First-principles data

gaseous CdO, name: cadmium monoxide
functional: ωB97M-V//ωB97X-D3(BJ)
remark: spin-contaminated; the neutral has a lower form
energy of the relaxed cation relative to the cation at the neutral geometry: -0.04 eV

gaseous SiEtF2, name: ethyldifluorosilicon
functional: ωB97M-V//ωB97X-D3(BJ)
energy of the relaxed cation relative to the cation at the neutral geometry: -1.19 eV
energy of the relaxed anion relative to the anion at the neutral geometry: -0.65 eV

gaseous AsO(OH), name: hydroxooxoarsenic
functional: ωB97M-V//ωB97X-D3(BJ)
energy of the relaxed cation relative to the cation at the neutral geometry: -0.28 eV
energy of the relaxed anion relative to the anion at the neutral geometry: -0.26 eV

gaseous IrH(chd), name: (1,3-cyclohexadiene)hydridoiridium
functional: ωB97M-V//ωB97X-D3(BJ)
energy of the relaxed cation relative to the cation at the neutral geometry: -0.29 eV
energy of the relaxed anion relative to the anion at the neutral geometry: -0.17 eV